{"formula": "YZn2SbO6", "sg": "R3", "xc": "HSE", "calculated least direct gap [eV]": 4.23, "density [g/cm³]": 6.15}
{"formula": "AgHg2Te2I", "sg": "Cmc21", "xc": "r²SCAN with spin-orbit coupling", "Rashba coefficient of the conduction edge in r2SCAN [eV Å]": 0.34, "share of the conduction edge's spins on one axis in r2SCAN [%]": 58, "overall share of the conduction edge's spins on one axis in r2SCAN [%]": 58, "valley splitting of the valence edge in r2SCAN [meV]": 0.000}
{"formula": "Zn2Al3Sb3Se2", "sg": "Imm2, no. 44", "xc": "a calculation of effective masses (r²SCAN on HSE06's structure, without spin-orbit coupling)", "mean hole mass [mₑ]": 0.30, "density-of-states mass of the electrons [mₑ]": 0.13, "electron mass in the lightest direction [mₑ]": 0.13, "electron mass in the heaviest direction [mₑ]": 0.15, "electrons' distance to the next band at their edge [eV]": 0.84, "density-of-states mass of the holes [mₑ]": 0.74}
{"formula": "BeRh2O4", "sg": "Fd-3m, no. 227", "xc": "r²SCAN", "energy of formation [eV/atom]": -1.36}
{"formula": "Li2Mg2In", "sg": "R-3m, no. 166", "xc": "GGA-PBEsol", "shear modulus [GPa]": 24, "Young's modulus [GPa]": 59}
{"formula": "PdPtBi4", "sg": "P4/mmm, no. 123", "xc": "r²SCAN+rVV10", "share of sunlight that a flat surface absorbs [%]": 32, "plasmonic quality −ε1/ε2 at 800 nm": 0.82}
{"formula": "PbF2", "sg": "P-62m, no. 189", "xc": "r²SCAN", "density [g/cm³]": 8.75, "cohesive energy [eV/atom]": 4.06, "expt.": "PbF2 (phase not stated): density = 8.24 g/cm³ (293 K, one of two values), cohesive energy = 3.51 eV per atom (heats of formation)"}
{"formula": "NaBaIrH6", "sg": "F-43m", "xc": "GGA-PBEsol", "volume [Å³/atom]": 12.7}
{"formula": "Pb2CoTaO6", "sg": "Fm-3m, no. 225", "xc": "r²SCAN+U", "calculated band gap [eV]": 1.96}
{"formula": "Na2AgPbF5", "sg": "Cmc2_1, no. 36", "xc": "r²SCAN", "net moment [μB/atom]": 0.00}
{"formula": "Ac3IrPt2Sn3", "sg": "P-62m", "xc": "r²SCAN", "net moment [μB/atom]": 0.00}
{"formula": "Tl2MoO4", "sg": "C2, no. 5", "xc": "HSE", "calculated least direct gap [eV]": 4.07, "calculated band gap with spin-orbit coupling [eV]": 3.74}